GGA-PBEsol predicts that the (010) surface plane of CSi₂N₄ (space group P2₁/m, monoclinic) (5.5 Å film) has an E_vac − E_CBM of 3.69 eV.

LDA predicts that the Te_{As} defect in SC16 gallium arsenide (space group Pa-3, cubic) (6.25% Te) has an a-axis length of 6.935 Å, a ⟨d_NN⟩ (dopant site, 4-fold coordination) of 2.699 Å and a ΔV_atom/V_atom of 1.987 %.

GGA-PBE predicts that Mg2Zn3O5 (space group R-3m) has an a-axis length of 3.043 Å and a cell length c of 37.26 Å.

GGA-PBE predicts that the Zn_{Ga} defect in ordered Sc₀.₅Ga₀.₅N (space group R-3m, rhombohedral) (under +1% of biaxial strain in the (0001) plane ({111} on the underlying cubic axes), 1 in 7) has an a-axis length of 3.173 Å, a cell length c of 14.87 Å, a ⟨d_NN⟩ (dopant site, 6-fold coordination) of 2.252 Å and a ΔV_atom/V_atom of -0.084 %.